Simulation summary

[BEEF-vdW] AgInP2Se5S [No. 1]: hole conductivity effective mass (directional harmonic mean) = 0.965 mₑ
[r²SCAN+rVV10] Cs2Ag2TiSe4 [No. 21]: hole conductivity effective mass (directional harmonic mean) = 0.759 mₑ